Computed values

initially bare TiN(100), then modified (N replaced by 3 Cl: 2.8 per nm²), recoil ejection of TiCl2 from the surface, kick along the outward normal to the group TiCl2 as a whole with ligands that it shared with its neighbours, which has 3 Ti-N and 5 Cl-Ti bonds to the surface and whose Ti lies 2.69 Å below the highest atom, 0.71 nm² cell at 0 K, one trajectory after a recoil of 11.29 eV / r2SCAN molecular dynamics / largest displacement of any substrate atom when the TiCl2 fragment breaks free of the surface 0.83 angstrom
C [Fd-3m], Mg on C's site next to a vacancy of C, charge -1, spin 3/2, about C2h symmetry, nucleus: C with 4 C at 1.53 to 1.55 Å, 2.41 Å from the atom with the most spin, mean of 4 alike, the lower in isotropic coupling's size of 2 such / HSE06 (remark: the ground state is unsure) / ¹³C Fermi contact term a 6.58 MHz / dipolar part of the ¹³C hyperfine interaction, (A∥ − A_iso)/2 1.22 MHz / spin-up minus spin-down electron count in the atom's Voronoi cell 0.025 electrons / l = 0 projected spin population in the atom's PAW sphere 0.003 electrons / p contribution to the site's PAW-sphere spin magnetisation 0.017 electrons
Co(iPr-amd)2 adsorbed on Co/Si-terminated CoSi(100) precovered with 10.2 H per nm², 1.56 nm² cell, iPr-amd: N,N'-diisopropylacetamidinate / rev-vdW-DF2 (remark: close to its periodic image, so may depend on the cell's size) / longest Co-N bond length in the adsorbate 2.11 angstrom
anatase O2Ti [No. 141], complex formed by F substituting for O and Y substituting for Ti (F_O–Y_Ti), charge +1, spin 1/2, about C2v symmetry, nucleus: O with 2 Ti at 2.13 to 2.14 Å and 1 Y at 2.33 Å, with the most spin / HSE06 (remark: a lower, rearranged state exists) / principal component of A(¹⁷O) with the smallest absolute value 80.4 MHz / ¹⁷O principal hyperfine coupling constant (middle by magnitude) 83.0 MHz / ¹⁷O principal hyperfine coupling constant (largest in magnitude) -310 MHz / A_iso^core(¹⁷O) 112 MHz
the reaction Ir(acac)(CO)2* + O* → Ir(acac)(CO)* + CO2* on Ir(211) precovered with 7.7 O per nm², 1.82 nm² cell, acac: acetylacetonate / RPBE//rev-vdW-DF2 (remark: an adsorbed state may be short-lived; it may split as it lands; the path may rise further; only an estimate, as no saddle converged) / ETS − EIS, with the reactants adsorbed separately as the initial state 0.96 eV
dissociation of adsorbed CH3I into adsorbed CH3 and I on Ni/Si-terminated NiSi(010) (b < a < c setting) / optB88-vdW//rev-vdW-DF2 (remark: the same calculation in rev-vdW-DF2 missed its lab check) / intrinsic activation energy of the surface step, from the adsorbed reactant 0.70 eV / transition-state energy relative to the gas-phase reactant 0.02 eV
MoO2Cl2* → MoO2Cl* + Cl* on Si-terminated tetragonal MoSi2(112) with 4.8 Cl/nm² preadsorbed, 1.24 nm² cell / RPBE//rev-vdW-DF2 (remark: the surface itself rearranges; the layer rearranges into a higher form than its reference, and a lower one may exist; no saddle, as the path falls straight to the products; the reactant is unbound in this method, so this means little; the top lies below the separated reactants or products) / energy barrier of the proposed pathway from the adsorbed reactant -0.08 eV
m-HfO2(010) with TiN(001) top and bottom electrodes, O atom (bonded to 3 Hf at 2.02 to 2.26 Å; 2.4 Å from the defect's centre; 4.5 Å into the monoclinic HfO2(010) from the electrode's outer plane) at an O vacancy (4.4 Å into the monoclinic HfO2(010) from the electrode's outer plane) in a stack / r2SCAN ΔSCF (remark: atoms' shifts narrowly missed their lab check; one small model of the interface; the stack has a lower, rebuilt form) / O 1s core-level shift (CLS) referenced to the same atom in the defect-free cell 0.31 eV
otherwise H-covered InN(0001), reaction SiH2Cl2(g) + NH2* → NH(SiH2Cl)* + HCl(g) (exchange with a surface group; the two bonds swap partners) at a surface In atom, H on three top atoms in four, a neighbouring In bears H, 1.30 nm² cell / rev-vdW-DF2//r2SCAN+rVV10 (remark: not checked against measurements; a higher saddle may lie on the way; the saddle may be that of another motion; the surface rearranged as it relaxed) / activation barrier relative to an intermediate 1.86 eV / apparent barrier referenced to separated reactants -0.01 eV / barrier for the back reaction out of an intermediate 1.82 eV / Ea,overall incl. desorption (largest energy increase from any state to a later one) 1.96 eV
WO2Cl2 + SiCl3 → WO2Cl + SiCl4 (abstraction, gas phase) / PW6B95-D3(BJ)//ωB97X-D3(BJ) (remark: the same calculation in ωB97M-V missed its lab check on activation energies; strong spin-orbit coupling is left out) / 298 K activation enthalpy for the doublet channel measured from the separated-reactant asymptote 8.4 kJ/mol
α-cristobalite SiO2(101) with 4.9 single silanols per nm², band of the bend of OH bonded to Hf and Si (one mode per cell) at the reacting site after the step O-HfI3* + H2S → O-HfI2(SH)* + HI (earlier: HfI4 binds at O-H and loses I as HI), 1.6 nm² cell / r2SCAN+rVV10 (remark: not checked against measurements; the product may have lower forms) / per-cell infrared absorption intensity for light polarized normal to the surface 170 km/mol
gallium zinc oxide (amorphous, 1 Ga per 5 Zn), Ga atom (bonded to 4 O; 3.23 Å from the defect) at interstitial H (charge +1; as a hydroxyl; nearest metals Zn at 2.4 Å, Ga at 2.5 Å, Zn at 2.6 Å, Zn at 2.6 Å and Zn at 2.8 Å) / LAK on r2SCAN geometries (remark: such values missed their lab check; a learned potential made the glass; includes a lasting rearrangement of the glass) / ⁷¹Ga quadrupole coupling constant (C_Q) -4.6 MHz
F-terminated m-HfO2(-111) (18.3 F nm⁻²), surface Hf atom (bonded to 6 F, and to N of the adsorbate; 0.2 Å below the adsorbate-free surface's top heavy atom) beside intact adsorbed HfCp(NMe2)3, coverage 0.76 per nm² / PBEsol ΔSCF on r2SCAN+rVV10 geometries (remark: its lab check passed, but had no case like this; the surface is metastable, as it has a lower form; its calibration, in a metal, may not carry over; a bond of the surface opens; less sure, as electrons probably drifted into a level that the hole pulls down; less sure for a transition metal in a compound) / Hf 4f7/2 BE (vs. E_vac of the adsorbate-free surface, one-point calibration to experiment) 24.65 eV
4H-CSi [No. 186], complex formed by Sc substituting for Si and vanadium substituting for Si, 4H polytype, charge -1, spin 1/2, on the quasi-cubic site of Si and the quasi-cubic site of Si, about C1 symmetry, nucleus: Si with 4 C at 1.87 to 1.90 Å, 3.05 Å from the atom with the most spin, mean of 2 alike / PBEsol on HSE06 geometries (remark: the isotropic part lacks core polarization) / A_iso(²⁹Si) -42.0 MHz / axial component b of the ²⁹Si hyperfine tensor (A∥ = a + 2b) -1.56 MHz
interstitial hydrogen close to the interface of o-HfO2(100) with amorphous Al2O3, 3.6 Å into the amorphous Al2O3 from interface 1, bonded to 1 O at charge +1, bonded to 2 Al at charge -1 / TASK (remark: one site in one model; includes a wider rearrangement of the stack; the same calculation in HSE06 missed its lab check) / trap energy above the o-HfO2 valence band maximum, +1/-1 transition 3.35 eV
gallium zinc oxide (amorphous, 2 Ga per 1 Zn), O atom (bonded to 2 Ga and 1 Zn; 3.27 Å from the defect) at an O vacancy (charge +2; the missing O was bonded to 2 Ga and 1 Zn; nearest metals Ga at 2.0 Å, Ga at 2.4 Å, Zn at 2.9 Å, Ga at 3.0 Å and Zn at 3.7 Å) / r²SCAN (remark: such values missed their lab check; a learned potential made the glass; includes a lasting rearrangement of the glass) / nuclear quadrupole coupling constant C_Q of ¹⁷O 4.50 MHz / electric-field-gradient (EFG) asymmetry η 0.88
amorphous InGaZnO4, reaction In-O + H2 → In-H + H-O of one molecule with one In-O bond, at one 2.18 Å bond picked as typical, with the attacked In bonded to 5 O, and the leaving O to 1 Ga, 1 Zn and 1 In at angles of 114° and 126° to the bond / PBE0-D3(BJ) on r2SCAN+rVV10 geometries (remark: a learned potential made the glass; reducing the cations instead may be far more favourable) / calculated Eg (Γ point, TS) 3.34 eV / calculated supercell band gap at Γ in the product state 3.09 eV
Si, complex formed by Al on a lattice site and an interstitial Fe atom (Al_Si–Fe_i), charge +1, Cs symmetry, atom: the defect's Al, with 4 Si and 1 Fe as neighbours / r²SCAN / Einstein wavenumber ν̃_E in the stiffest direction with the remaining atoms held fixed 413 cm^-1 / Einstein wavenumber along the intermediate principal axis (all other atoms fixed) 288 cm^-1 / single-atom vibrational frequency in the softest direction with all other atoms frozen 266 cm^-1 / ωE (stiffest axis, all other atoms clamped, 64-site cell, 1 k-point) 416 cm^-1
HfF4(-111) facet, reaction Hf* + F* + CH4(g) → Hf(CH3)* + HF(g) at a top Hf atom (originally bonded to 6 F), 1.78 nm² cell / HSE06-D3(BJ)//r2SCAN+rVV10 (remark: not checked against measurements) / ligand-uptake reaction energy 2.27 eV
Al3As4In [No. 215], Ir substituting for Al (Ir_Al), an ordered alloy / DD-RSH-CAM (remark: a charge may not be stable) / maximum stable charge state, q_max 2 e
amorphous InGaZnO_x (In/Ga/Zn molar ratio 1/2/1), Ga atom (bonded to 4 O at 1.82 to 1.91 Å), defect-free, quenched sample 8 / LAK on r2SCAN geometries (remark: such values missed their lab check; a learned potential made the glass; the sign means little, as η is near 1) / ⁷¹Ga quadrupole coupling constant (C_Q) -9.9 MHz
Al2O3 layer on the (001) surface of silicon, O atom (bonded to 1 H at 0.99 Å and 2 Al at 1.78 to 1.79 Å; bonded to the added H; 2.1 Å into the amorphous Al2O3 from the interface) at interstitial H (charge +1; 1.5 Å into the amorphous Al2O3 from the interface) in a stack / HSE06 (remark: one small model of the interface) / ground-state O partial charge from intrinsic atomic orbitals -0.81 e
HBr-treated Al2O3(1-102) (alpha phase, bare before treatment, 0.8 molecules adsorbed per nm²), 1.22 nm² cell / r2SCAN+rVV10 / q_O from Bader analysis before modification, averaged over surface O that will bond to 1 added H -1.70 e / mean net atomic charge (Bader) after modification, surface O with 1 added H neighbors -1.54 e / mean interatomic distance, prior to modification, along the O–Al back bonds that stay intact, for surface O binding 1 added H 1.845 angstrom / dbb(O–Al), mean over intact back bonds, after modification, surface O bonded to 1 added H 1.995 angstrom
gallium zinc oxide (amorphous, 1 Ga per 1 Zn), Zn atom (neighbours O at 1.95, 1.97, 2.00 and 2.04 Å; nearest metal Ga at 3.04 Å; 2.01 Å from the defect) at an O vacancy (charge +2; the missing O was bonded to 2 Ga and 1 Zn; nearest metals Ga at 1.6 Å, Ga at 2.0 Å, Zn at 2.0 Å, Zn at 3.0 Å and Zn at 3.4 Å) / r2SCAN ΔSCF (remark: not checked against measurements; a learned potential made the glass; includes a lasting rearrangement of the glass; without the cell's charged background, about 0.2 eV higher per unit of positive charge) / Zn 2p chemical shift in binding energy, referenced to the average of all Zn sites in the defect-free film -0.03 eV